Calculated properties

## Al6N2P3Sb (Pm)
hybrid DFT (HSE06) results
density of states within about 0.4 eV of the Fermi level: 0.059 states/eV per atom

## Ba6Zn2AgIn3 (Immm)
optB88-vdW results
density of states within about 0.4 eV of the Fermi level: 0.793 states/eV per atom